Calculated properties

amorphous SiO2 with 4.1 OH per nm², reaction O-H* + HfCp(NMe2)3 → O-Hf(C5H5)(NMe2)2* + HNMe2 (HfCp(NMe2)3 = (cyclopentadienyl)tris(dimethylamido)hafnium) at a full inhibitor layer of 1,2,4-triazole (bound by triazole + OH* → C2H2N3* + H2O; 3.4 per nm²), less one molecule per cell,, 1.45 nm² cell, gas at 10 Pa | transition-state theory on rev-vdW-DF2//r2SCAN+rVV10 (remark: not checked against measurements; from a constrained structure, not a true saddle; one patch of a glass that a learned potential made; the slab has a lower form; with estimated vibrations) | Arrhenius activation energy referenced to the adsorbed state at 250 °C 0.63 eV | log10 of the first-order rate constant for reaction of the adsorbed species, in s⁻¹, at 250 °C 4.2 | decadic logarithm of the reverse reaction rate constant, k in s⁻¹, at 250 °C 2.1 | decadic logarithm of the reaction probability per incident molecule at 250 °C -7.8
SiHN(CH3)2/Mo(110) | rev-vdW-DF2 | shortest adsorbate-to-substrate Si–Mo bond distance 2.46 angstrom | shortest adsorbate-to-substrate H–Mo bond distance 1.84 angstrom | maximum C–N bond distance in the adsorbate 1.46 angstrom | d(N–Si) in the adsorbate 1.72 angstrom | d(Si–H) in the adsorbate 1.70 angstrom
gaseous MoHF2, name: difluorohydridomolybdenum | ωB97M-V without VV10//ωB97X-D3(BJ) | net dipole moment 0.54 D
Si(100)-(2×1), with one H on each dimer atom, etch step (*Si)2(*SiH)SiH + HCl(g) → (*Si)(*SiH)SiHCl + *SiH (HCl breaking the Si-Si back bond; biaxially strained by +2%), 1.23 nm² cell | r2SCAN+rVV10 | Δμ_z per cell (TS − initial surface, z pointing out of the surface) -0.22 e Å | transition-state Hirshfeld charge of the reacting chlorine atom -0.22 e | transition-state Hirshfeld charge of the reacting hydrogen atom -0.04 e | change in outward dipole moment per cell from the initial surface to the adsorbed products -0.15 e Å
4H-carborundum, complex of a silicon vacancy defect and fluorine substituting for carbon, 4H polytype, charge +1, spin 1, on the hexagonal site of Si and the quasi-cubic site of C, about Cs symmetry, nucleus: F with 2 Si at 1.88 Å, part of the defect, 3.27 Å from the atom with the most spin | DD-PBE0 on HSE06 geometries (remark: rough, as it's sensitive to the k-mesh) | isotropic ¹⁹F hyperfine coupling constant -15.0 MHz | axial component b of the fluorine-19 hyperfine interaction (A∥ = a_iso + 2b) -0.93 MHz
amorphous indium gallium zinc oxide with an atomic ratio of In:Ga:Zn = 1:3:6, Zn atom (bonded to 5 O; 2.70 Å from the defect) at an O vacancy holding one H (charge -1; as H on metal; the missing O was bonded to 1 Ga and 2 Zn; nearest metals Ga at 1.5 Å, Zn at 1.7 Å, Zn at 1.8 Å, Zn at 2.7 Å and Ga at 3.3 Å) | r2SCAN (remark: not checked against measurements; a learned potential made the glass; metals trap two of the electrons, and in HSE06 such forms are almost never as stable as charge +1; without the cell's charged background, about 0.2 eV higher per unit of positive charge; with the core hole its sign may differ) | initial-state contribution to the Zn 1s binding energy shift from the average over Zn atoms in the defect-free film -0.23 eV | initial-state Zn 1s core-level binding energy shift relative to the same atom in the defect-free structure 0.21 eV
bare W(110) surface, reaction [S]* + Ru(tmm)(CO)3 → [S]Ru(tmm)(CO)2* + CO (Ru(tmm)(CO)3 = tricarbonyl(trimethylenemethane)ruthenium) at a full inhibitor layer of butanethiol (bound by BuSH → C4H9* + S* + ½ H2; 2.7 per nm²), 1.48 nm² supercell, gas pressure 10 Pa | transition-state theory on optB88-vdW//r2SCAN+rVV10 (remark: not checked against measurements; from a constrained structure, not a true saddle; with estimated vibrations) | log10 of the first-order rate constant for reaction of the adsorbed species, in s⁻¹, at 250 °C 2.2
amorphous indium gallium zinc oxide with an atomic ratio of In:Ga:Zn = 5:1:6, Zn atom (bonded to 4 O; 2.51 Å from the defect) at interstitial H (charge +1; as a hydroxyl; nearest metals Zn at 2.5 Å, In at 2.6 Å, In at 2.7 Å, In at 3.1 Å and Ga at 3.2 Å) | r2SCAN (remark: such values missed their lab check; a learned potential made the glass) | ⁶⁷Zn quadrupole coupling C_Q (eQV_zz/h) 26.6 MHz | quadrupole asymmetry parameter η 0.75
a 3-layer stack of MoSi2N4 in AbBcBbA CaAbAaC AbBcBbA stacking, sites lettered from the bottom, anions in capitals | HSE06-D3(BJ) on r2SCAN+rVV10 geometries (remark: not checked against measurements) | electrostatic potential jump from the vacuum below to the vacuum above 0.0 mV | out-of-plane polarization P_2D (positive upward) 0.000 pC/m
monoclinic HfO2 (space group P21/c), F on O's site, charge 0, spin 1/2, on the O site with 3 Hf at a mean 2.08 Å, about C1 symmetry, nucleus: Hf with 6 O at 2.07 to 2.27 Å and 1 F at 2.21 Å, with the most spin | DD-PBE0 on HSE06 geometries | Voronoi spin population of the atom 0.278 electrons
gaseous Zr(NH2)2, name: diamidozirconium | ωB97M-V without VV10//ωB97X-D3(BJ) (remark: a ground state's spin is unsure; spin-contaminated) | net dipole moment 0.67 D
breakup of the free TaS⁺ molecular ion into atomic tantalum and S⁺ | ωB97M-V//ωB97X-D3(BJ) (remark: not checked against measurements; includes a large, rough spin-orbit shift; a ground state's spin is unsure; an atom's spin-orbit lowering may be too small) | dissociation energy at 0 K 7.98 eV
reaction CO2* → CO* + O* on Si-terminated CoSi2(111) precovered with 3.6 CO per nm², 1.12 nm² surface supercell | RPBE//rev-vdW-DF2 (remark: any barrier to entering the layer is left out) | TS energy vs. gas-phase reactant 0.75 eV
HCl-exposed hydroxylated wurtzite ZnO(0001) surface (initially 5.6 bridging OH per nm², 3.7 HCl per nm² adsorbed), surface unit cell of 1.08 nm² | r2SCAN+rVV10 (remark: a rebuilt layer, which a real surface needn't reach; the polar slab has an unscreened field) | E_vac(modified) − E_vac(unmodified), each relative to the potential deep in the slab 2.34 eV
the reaction CH3CH(CH3)CH2CH(CH3)CH3* → CH3CH(CH3)CH2C(CH3)CH3* + H* on Ru(10-11) | optB88-vdW//rev-vdW-DF2 (remark: not checked against measurements) | reaction energy at infinite separation of the adsorbed species 0.03 eV
orthorhombic NiSi (nickel monosilicide) (space group #62), chromium substituting for nickel | r2SCAN + defect scattering theory (remark: not checked against measurements; it's magnetic in only some functionals) | direction-averaged residual resistivity per atomic percent in the dilute limit 21.9 μΩ cm per at.% | dρ_0,a/dc (c → 0) 20.4 μΩ cm per at.% | b-axis residual resistivity per atomic percent in the dilute limit 20.9 μΩ cm per at.% | Δρ_0,c per at.% in the dilute limit 24.6 μΩ cm per at.%